Simulation summary

[transition-state theory on optB88-vdW//r2SCAN+rVV10] clean tungsten (110) surface, reaction Hf(OtBu)4 → C16H35HfO4* + H* (by C-H scission; Hf(OtBu)4 = tetrakis(tert-butoxo)hafnium) at a full inhibitor layer of acetylacetone (enol) (bound by Hacac → C5H7O2* + ½ H2; 2.7 per nm²), less one molecule per cell,, supercell area 1.48 nm², p_gas = 10 Pa (remark: not checked against measurements; assumes that the H is carried off; its electronic state is in doubt; with estimated vibrations): log₁₀ of the net reaction rate per surface site (s⁻¹) at 150 °C, side reactions ignored = 1.6, log₁₀ of the net reaction rate per surface site (s⁻¹) at 250 °C, side reactions ignored = -0.1, log₁₀ of the net reaction rate per surface site (s⁻¹) at 350 °C, side reactions ignored = -1.2
[r2SCAN+rVV10//rev-vdW-DF2] decomposition SiClF* → SiF* + Cl* over Si-terminated IrSi(011), indexed with b < a < c (remark: the same calculation in rev-vdW-DF2 missed its lab check): forward activation barrier from the adsorbed reactant = 0.51 eV
[r2SCAN on HSE06 geometries] monoclinic zirconium(IV) oxide (P2_1/c, no. 14), N interstitial, charge +2, spin 1/2, about C1 symmetry, nucleus: O with 4 Zr at 2.10 to 2.27 Å, 2.46 Å from the atom with the most spin: ¹⁷O CQ = -1.06 MHz, spin density integrated over the atom's Voronoi cell = 0.020 electrons
[HSE06] β-gallium sesquioxide, Li substituting for Ga, 4-coordinate Ga site, mean Ga–O bond length 1.84 Å, spin-only moments 2 μB (charge 0) and 1 μB (charge -1) (remark: the host also self-traps holes; such energies were too low in their lab check): classical (Franck-Condon) emission energy for radiative hole capture at charge -1 = 0.31 eV, E_abs for hole photoemission to the valence band from q = 0 (vertical) = 2.54 eV